r2SCAN+rVV10 run on a-SiO2 with CH3 bonded to surface Si at 4.1 groups/nm², O atom (in O4Ru; bonded to Ru, and to C of the surface) of reacted RuO4 (turned into CH3O4Ru (with CH3 from the slab, on Si)), adsorption density 0.69 nm⁻² (remark: one small patch, and a learned potential made the glass; other products may be lower) finished: bond length O-Ru = 1.87 Å, bond length O-C (to the surface) = 1.42 Å, height above the adsorbate-free surface's top heavy atom = 2.7 Å
ωB97M-V//r2SCAN+rVV10 run on H–Si(110) (every top-layer Si singly H-terminated), reaction Si-H* + SiH3Me → Si-SiH2Me* + H2 (SiH3Me = methylsilane), surface cell area 1.25 nm² (remark: not checked against measurements) finished: reaction energy (from the separated reactants to the adsorbed products) = -0.04 eV, reaction energy (from the separated reactants to the separated products) = 0.01 eV, desorption energy of the gaseous product = 0.05 eV